Computed values

| compound | space group | case | method | remark | QTAIM charge of the Zn atom with the defect in the +2 charge state [e] | QTAIM charge of the Zn atom with the defect in the +1 charge state [e] |
|---|---|---|---|---|---|---|
| hafnium zirconium oxide HfZrO<sub>4</sub> | P2<sub>1</sub>, No. 4 | Zn<sub>Zr</sub>, ordered alloy | r2SCAN | this charge state isn't settled | 1.45 | 1.40 |